First-principles data

Within r2SCAN meta-GGA, TaO2I in Cmcm is found to have an optical dielectric constant of 6.16.
Within r2SCAN meta-GGA, K4P3H7 in R3 is found to have an optical dielectric constant of 2.88, a lowest Γ-point optical vibrational wavenumber of 40 cm-1, a highest Γ-point phonon frequency including LO–TO splitting of 2323 cm-1 and a mean wavenumber of the polar vibrational modes of 109 cm-1.
Within r2SCAN meta-GGA, SrVO₂N in P4mm is found to have an optical dielectric constant of 5.85, a lowest Γ-point optical vibrational wavenumber of 141 cm-1, a highest Γ-point phonon frequency including LO–TO splitting of 1056 cm-1, a wavenumber of the lowest infrared-active vibration of 141 cm-1 and a static birefringence of 5.94.
LuNbO₄ in P2/c was studied in r2SCAN meta-GGA, where its optical dielectric constant equals 4.70, its lowest Γ-point optical vibrational wavenumber equals 112 cm-1 and its highest Γ-point phonon frequency including LO–TO splitting equals 841 cm-1.